Calculated properties

r2SCAN on HSE06 geometries predicts that S_C–O_i in 4H-carborundum (4H polytype, charge +1, spin 1/2, on the quasi-cubic site of C, about C1 symmetry, nucleus: Si with 4 C at 1.81 to 1.89 Å, 1.81 Å from the atom with the most spin) (remark: this charge is never the stable one) has a net unpaired spin inside the atomic Voronoi polyhedron of 0.013 electrons. PBEsol on HSE06 geometries gives Cl on Si's site in diamond cubic Si (Fd-3m) (charge 0, spin 1/2, about C1 symmetry, nucleus: Si with 3 Si at 2.31 to 2.32 Å, with the most spin) (remark: may be spin-contaminated) a net unpaired spin inside the atomic Voronoi polyhedron of 0.274 electrons. r2SCAN on HSE06 geometries predicts that Mg_Hf–Ta_Hf in m-hafnium(IV) oxide (charge -2, spin 1/2, about C1 symmetry, nucleus: O with 3 Hf at 2.11 to 2.26 Å and 1 Ta at 2.21 Å, 2.21 Å from the atom with the most spin) has a net unpaired spin inside the atomic Voronoi polyhedron of 0.042 electrons. hybrid DFT (HSE06) predicts that Hg on Si's site in β-Si3N4 (P63/m) (charge 0, spin 1, about Cs symmetry, nucleus: Si with 4 N at 1.71 to 1.73 Å, 1.73 Å from the atom with the most spin) has a net unpaired spin inside the atomic Voronoi polyhedron of 0.007 electrons, a s contribution to the site's PAW-sphere spin magnetisation of -0.003 electrons, an atomic p spin population ρp (PAW sphere) of -0.007 electrons and a d-orbital spin population in the atom's PAW sphere of 0.009 electrons. r2SCAN on HSE06 geometries gives Y on Zr's site next to interstitial H in HfZrO4 (Pc) (polar orthorhombic phase, Hf and Zr in alternate (001) planes, charge -1, spin 1/2, about C1 symmetry, nucleus: Zr with 7 O at 2.05 to 2.25 Å, 3.53 Å from the atom with the most spin) (remark: this charge is never the stable one) a net unpaired spin inside the atomic Voronoi polyhedron of 0.022 electrons. PBEsol on HSE06 geometries predicts that the Mn_In defect in indium monophosphide (charge -1, spin 5/2, about Td symmetry, nucleus: Mn with 4 P at 2.48 Å, part of the defect and with the most spin) has a net unpaired spin inside the atomic Voronoi polyhedron of 4.392 electrons. PBEsol on HSE06 geometries predicts that the Co_Ge defect in germanium (at the measured lattice, charge 0, spin 1/2, about C3v symmetry, nucleus: Ge with 4 Ge at 2.45 to 2.47 Å, 3.97 Å from the atom with the most spin, mean of 6 alike) (remark: another electronic state than HSE06's; may be spin-contaminated) has a net unpaired spin inside the atomic Voronoi polyhedron of -0.006 electrons. hybrid DFT (HSE06) predicts that F_O–Ti_Zr in monoclinic zirconium(IV) oxide (charge -1, spin 1, on the O site with 3 Zr at a mean 2.09 Å, about C1 symmetry, nucleus: Zr with 7 O at 2.09 to 2.27 Å, 3.28 Å from the atom with the most spin) has a net unpaired spin inside the atomic Voronoi polyhedron of 0.031 electrons, a s contribution to the site's PAW-sphere spin magnetisation of 0.003 electrons and a d-orbital spin population in the atom's PAW sphere of 0.021 electrons. PBEsol on HSE06 geometries gives Ag_Zn–Va_Zn in zinc monoxide (charge +1, spin 1, about C1 symmetry, nucleus: Ag with 4 O at 1.89 to 2.25 Å, part of the defect, 4.67 Å from the atom with the most spin) (remark: the ground state is unsure) a net unpaired spin inside the atomic Voronoi polyhedron of -0.002 electrons. DD-PBE0 on HSE06 geometries gives Al_La–Y_La in A-type lanthanum sesquioxide (charge +1, spin 1/2, about C1 symmetry, nucleus: La with 7 O at 2.33 to 3.17 Å, 3.17 Å from the atom with the most spin) (remark: a lower, rearranged state exists) a net unpaired spin inside the atomic Voronoi polyhedron of 0.000 electrons. hybrid DFT (HSE06) gives the Ta_i defect in gallium monoarsenide (charge +1, spin 1, about C3v symmetry, nucleus: Ga with 4 As at 2.44 to 2.45 Å, 4.7 Å from the atom with the most spin, mean of 6 alike) a net unpaired spin inside the atomic Voronoi polyhedron of 0.007 electrons, a s contribution to the site's PAW-sphere spin magnetisation of 0.003 electrons and an atomic p spin population ρp (PAW sphere) of 0.003 electrons. r2SCAN on HSE06 geometries gives Li_Al–Si_Al in aluminium nitride (charge 0, spin 1/2, about C1 symmetry, nucleus: Si with 4 N at 1.71 to 1.80 Å, part of the defect, 3.78 Å from the atom with the most spin) a net unpaired spin inside the atomic Voronoi polyhedron of 0.000 electrons. r2SCAN on HSE06 geometries gives F_N–Fe_Ga in gallium mononitride (charge +2, spin 5/2, about Cs symmetry, nucleus: F with 1 Fe at 2.10 Å and 3 Ga at 2.21 to 2.31 Å, part of the defect, 2.1 Å from the atom with the most spin) a net unpaired spin inside the atomic Voronoi polyhedron of 0.072 electrons. hybrid DFT (HSE06) predicts that Cd_Ga–H_i in gallium monophosphide (charge -1, spin 1/2, about C3v symmetry, nucleus: Ga with 4 P at 2.36 to 2.37 Å, 2.97 Å from the atom with the most spin, mean of 3 alike) (remark: this charge is never the stable one) has a net unpaired spin inside the atomic Voronoi polyhedron of 0.005 electrons, a s contribution to the site's PAW-sphere spin magnetisation of 0.002 electrons, an atomic p spin population ρp (PAW sphere) of -0.001 electrons and a d-orbital spin population in the atom's PAW sphere of 0.003 electrons. r2SCAN on HSE06 geometries predicts that the Sb_Hf defect in hafnium(IV) silicate (I4_1/amd) (charge 0, spin 1/2, about D2d symmetry, nucleus: O with 1 Si at 1.62 Å and 2 Hf at 2.11 to 2.27 Å, 4.54 Å from the atom with the most spin, mean of 4 alike) (remark: this charge is never the stable one) has a net unpaired spin inside the atomic Voronoi polyhedron of 0.011 electrons. r2SCAN on HSE06 geometries gives F_O–Hf_Ge in quartz-type germanium(IV) oxide (charge 0, spin 1/2, about C1 symmetry, nucleus: Ge with 3 O at 1.75 to 1.77 Å, with the most spin) (remark: this charge is never the stable one) a net unpaired spin inside the atomic Voronoi polyhedron of 0.451 electrons.